DFT results

Within r2SCAN meta-GGA, orthorhombic K1 S3 Sc1 Zn1 (Cmcm) is found to have an electron effective mass along [100] of 0.53 m₀, an electron effective mass along c of 1.5 m₀ and a b-axis electron effective mass of 7.0 m₀.

hexagonal Al3 Ca2 Pt1 (P6₃/mmc) was studied in r2SCAN meta-GGA, where its compression modulus equals 82 GPa.

Within r2SCAN+rVV10, Sr2Y2Bi2P (I4/mmm) (remark: metallic, and in good metals electrons carry most of the heat) is found to have a bulk/shear modulus ratio of 1.75, a longitudinal sound velocity v_L of 3.76 km s⁻¹, a shear sound velocity of 2.14 km s⁻¹, an average elastic wave velocity v_m of 2.38 km s⁻¹, a T_D of 220 K and a minimum lattice thermal conductivity of 0.43 W/(m·K).

Within r2SCAN meta-GGA, Pa4H15 (I-43d) is found to have a saturation magnetic polarisation J_s of 0.34 T and a degree of spin polarisation at the Fermi energy of 100 %.